Calculated properties

| formula | symmetry | theory | remark | ΔE_mix vs. R-3m Sr2SI2 and R-3m Ba2SI2 [meV per atom] |
|---|---|---|---|---|
| BaSr5S3I6 | No. 8 | vdW-DF-cx | doubtful: it includes the strain energy of another functional's geometry | 3.212 |